First-principles data

We ran r2SCAN with HSE06 band edges on a Fe_{i} center in wurtzite BeO (space group P6_3mc, No. 186) (Δμ_i = 0 for all elements, relative to the elemental phases) (remark: a lower state may be missing; not checked against measurements) and found that its defect formation energy E^f for a mid-gap Fermi level is 9.10 eV and its favoured charge state with the Fermi energy at the middle of the band gap is 1 e.
We ran ωB97M-V//ωB97X-D3(BJ) on the gas-phase dissociation In(NMe2)3⁺ → In(NMe2)2 + NMe2⁺ (rearranged) (remark: not checked against measurements) and found that its dissociation energy D_0 is 1.08 eV.
We ran HSE06-D3(BJ)//r2SCAN+rVV10 on the etch reaction CoCl2(s) + 2 N2H4(g) → CoCl2(N2H4)2(g) of CoCl2 bulk phase (space group R-3m) (remark: only r2SCAN+rVV10 has a lab check's verdict; another spin state is close in energy) and found that its total reaction energy per atom removed is -0.15 eV.
We ran r2SCAN on r2SCAN+rVV10 geometries on a surface Hf atom (bonded to 4 F and 4 O; 2.2 Å below the adsorbate-free surface's top heavy atom; one of 2 alike) beside intact adsorbed acetone on HfO2(-111) (monoclinic, fluorinated, F coverage 18.3 nm⁻²) (areal coverage of 0.76 per square nanometer) (remark: the surface is metastable, as it has a lower form; a bond of the surface opens) and found that its ground-state partial charge on Hf from Bader analysis is 2.73 e, its Bader charge on Hf in the core-hole state, including the charge of the hole is 2.92 e and its range (max − min) of Hf 4f7/2 shifts over like atoms in the initial-state approximation is 0.07 eV.
We ran DD-PBE0 on HSE06 geometries on the (H_{i} + C_{O}) complex in bixbyite In2O3 (space group Ia-3, No. 206) (charge 0, spin 1/2, about C1 symmetry, nucleus: In with 5 O at 2.15 to 2.26 Å, 1 C at 2.16 Å and 1 H at 2.41 Å, 2.16 Å from the atom with the most spin) (remark: this charge is never the stable one) and found that its quadrupolar coupling constant C_Q of ¹¹⁵In is -309 MHz and its Voronoi spin population of the atom is 0.010 electrons.
We ran DD-PBE0 on HSE06 geometries on Re on Si's site in 4H-SiC (space group P63mc) (4H polytype, charge 0, spin 1/2, on the hexagonal site of Si, about Cs symmetry, nucleus: Si with 4 C at 1.88 to 1.89 Å, 3.14 Å from the atom with the most spin, mean of 2 alike) (remark: a mean over unlike nuclei or directions; the isotropic part lacks core polarization) and found that its ²⁹Si Fermi contact term is -11.5 MHz and its anisotropic part b of the silicon-29 hyperfine interaction (where A∥ = a + 2b) is -1.33 MHz.
We ran HSE06 ΔSCF on r2SCAN geometries on Al on Ga's site next to Ca on Ga's site in β-Ga2O3 (space group C2/m) (charge -1, on the Ga site with 6 O at 1.94 to 2.07 Å, atom: Al with 6 O at 1.82 to 2.00 Å, part of the defect) (remark: such values missed their lab check, which had only other elements) and found that its Al 2p core-level binding energy shift relative to substitutional Al on the Ga site in charge state 0 is -0.57 eV.
We ran RPBE//rev-vdW-DF2 on CH3C(CH)NH2 adsorbed on Al/Cu-terminated θ-CuAl2(101) (remark: the same calculation in rev-vdW-DF2 missed its lab check) and found that its formation energy w.r.t. CH4(g) + NH3(g) + H2(g) is 3.73 eV.
When an O atom (bonded to 3 Ga; 2.62 Å from the defect) at interstitial H (charge -1; as a hydroxyl; nearest metals Ga at 2.3 Å, Ga at 2.5 Å, Ga at 2.6 Å, Ga at 2.7 Å and Ga at 2.7 Å) in In-Ga-O in the amorphous phase (In:Ga at. ratio 1:5) is calculated with LAK on r2SCAN geometries (remark: such values missed their lab check; a learned potential made the glass; metals trap two of the electrons, and in HSE06 such forms are almost never as stable as charge +1; includes a lasting rearrangement of the glass), the NQCC C_Q for ¹⁷O is 7.00 MHz.
We ran rev-vdW-DF2//r2SCAN+rVV10 on SiH3(NMe2) adsorbed on bare diamond(100), with symmetric dimers (2×1) (coverage 0.99 per nm², reacted: split into SiH2 (on C), H (on C) and C2H6N (on C), 1 Si-H and 1 Si-N bonds opened) (remark: the same calculation in r2SCAN+rVV10 missed its lab check; other products may be lower) and found that its E_ads for reactive adsorption from the gas phase (negative if exothermic) is -4.70 eV.
We ran DD-PBE0 on H interstitial in amorphous In-Ga-Zn-O (In:Ga:Zn = 2:3:1) (Fermi energy at E_C, chemical potential set by ½H2) (remark: a learned potential made the glass; the activation energy is too high, to judge by measurements) and found that its inter-sample standard deviation of the lowest formation energy plus the long-range migration barrier, charge state +1 is 0.12 eV.
We ran r2SCAN-D4/SMD//B3LYP-D4 on Ge–Ge bond scission in GeH(OH)2-GeH3 (Ge cluster model) by aqueous HF2⁻ in the presence of NH4⁺ (extra explicit H2O: 3, etchant: 1 mol/L, preassociated, mechanism: associative) (remark: this method missed its lab check) and found that its G(product complex) − G(separated reactants) at 25 °C is -8.9 kJ mol⁻¹.
We ran harmonic transition-state theory on RPBE//rev-vdW-DF2 on Ru(acac)2(CO)2* → Ru(CH3C(O)CHC(CH2)O)(acac)(CO)2* + H* on Ru(10-15)/NH (5.9 NH per nm²) (1.69 nm² cell, acac: acetylacetonate) (remark: the search may have missed a lower arrangement of the layer; may be too fast, as any rise to the separated fragments isn't counted) and found that its log10 γ (reaction probability per gas-phase collision with the surface, no blocking by the layer, 300 °C) is -20.6.
When interstitial Co in 1T-HfS2 (space group P-3m1) is calculated with HSE06 (remark: a lower state may be missing; a further charge may be stable; this method missed its lab check), the most positive stable charge is 2 e and the lower limit of the stable charge states is 0.00 e.
We ran PBEsol on HSE06 geometries on the (N_{O} + Al_{Zr}) complex in ordered Hf0.5Zr0.5O2 (space group Pc, No. 7) (polar orthorhombic phase, Hf and Zr in alternate (001) planes, charge -1, spin 1/2, on the O site with 1 Hf and 2 Zr at a mean 2.11 Å, about C1 symmetry, nucleus: Hf with 6 O at 2.02 to 2.32 Å and 1 N at 2.22 Å, 2.22 Å from the atom with the most spin) (remark: the isotropic part lacks core polarization) and found that its Hf-177 isotropic HFCC is -16.9 MHz and its axial part (A∥ − A_iso)/2 of the ¹⁷⁷Hf hyperfine tensor is 0.62 MHz.
We ran r2SCAN ΔSCF on an O atom (neighbours Ga at 1.85 Å (which has 4 O), Ga at 1.89 Å (4 O), Ga at 2.05 Å (5 O); 2.8 Å from the defect) at an O vacancy (charge +2; the missing O was bonded to 1 In and 2 Ga; nearest metals In at 2.1 Å, Ga at 2.2 Å, Ga at 2.4 Å, Ga at 3.0 Å and Ga at 3.7 Å) in In-Ga-O in the amorphous phase (In:Ga at. ratio 1:2) (remark: not checked against measurements; a learned potential made the glass; includes a lasting rearrangement of the glass; without the cell's charged background, about 0.2 eV higher per unit of positive charge) and found that its O 1s core-level binding energy shift relative to the O average in the defect-free film is 0.31 eV.